r2SCAN predicts that Mn$_{8}$Ge (#139) has a shear modulus of 51 GPa and a Young's modulus of 126 GPa.
r2SCAN gives spinel ZnCr$_{2}$Se$_{4}$ a shear modulus of 38 GPa and a Young's modulus of 97 GPa.
r2SCAN predicts that Mn$_{12}$Ge$_{5}$ (#155) has a shear modulus of 40 GPa and a Young's modulus of 102 GPa.
r2SCAN gives NiHf$_{2}$N$_{2}$ (#139) a shear modulus of 152 GPa and a Young's modulus of 382 GPa.
r2SCAN predicts that La$_{3}$Ni$_{2}$In$_{7}$ (#65) has a shear modulus of 31 GPa and a Young's modulus of 81 GPa.
r2SCAN gives Na2MgSiO4 (Pc) a shear modulus of 38 GPa and a Young's modulus of 98 GPa.
r2SCAN gives Fe$_{9}$Ga$_{7}$O$_{24}$ (#1) a shear modulus of 73 GPa and a Young's modulus of 193 GPa.
r2SCAN predicts that MgHgSn$_{2}$P$_{4}$ (#82) has a shear modulus of 31 GPa and a Young's modulus of 79 GPa.
r2SCAN gives Ba3Sc2F12 (P4/mbm) a shear modulus of 30 GPa and a Young's modulus of 77 GPa.
r2SCAN predicts that SbB$_{3}$O$_{6}$ (#5) has a shear modulus of 40 GPa and a Young's modulus of 98 GPa.
r2SCAN predicts that Ca2As (I4/mmm) has a shear modulus of 35 GPa and a Young's modulus of 81 GPa.
r2SCAN predicts that Ba$_{2}$(CN$_{2}$)Cl$_{2}$ (#12) has a shear modulus of 13 GPa and a Young's modulus of 34 GPa.
r2SCAN+rVV10 predicts that In4Te3 (Pnnm) has a shear modulus of 18 GPa and a Young's modulus of 44 GPa.
r2SCAN+U gives VB2O4 (C2/c) a shear modulus of 131.7 GPa and a Young's modulus of 325 GPa.
r2SCAN predicts that BaYF$_{5}$ (#15) has a shear modulus of 33 GPa and a Young's modulus of 86 GPa.
r2SCAN gives cubic antiperovskite Li$_{3}$SeF a shear modulus of 41 GPa and a Young's modulus of 97 GPa.